{"compound": "trigonal Li₅Al₆H₄", "space_group": "P3̄m1", "system": "wavelength: 633, thickness: 10", "method": "r2SCAN+rVV10, from the optical spectrum", "free-carrier plasma frequency ωp [eV]": 6.19}
{"compound": "tetragonal Ta₂Ni₂Ru", "space_group": "I4/mmm", "method": "r2SCAN", "formation energy per atom [eV atom⁻¹]": -0.34}
{"compound": "MoTcTe2", "space_group": "Pm", "method": "r2SCAN+rVV10", "current spin polarisation (positive for majority spin) [%]": 0.0, "√⟨v_F²⟩ [10⁵ m/s]": 2.34, "minimum plasma frequency over all directions [eV]": 0.27, "resistivity scaling figure of merit ρ0 × λ [10⁻¹⁶ Ω m²]": 57.9, "ρ × λ (best axis) [10⁻¹⁶ Ω m²]": 23.2, "resistivity–mean free path product along the least favorable axis [10⁻¹⁶ Ω m²]": 715.7}
{"compound": "rhombohedral Li₄NCl", "space_group": "R3̄m", "method": "r2SCAN", "crystal density [g/cc]": 1.71, "energy relative to the most stable decomposition products [meV atom⁻¹]": -8}